At the r2SCAN meta-GGA level, Sr3V2AsO7 [Cm] (far configuration) shows a cell spin magnetic moment of 2 μ_B and a largest local spin magnetic moment μ_spin of 0.399 μ_B.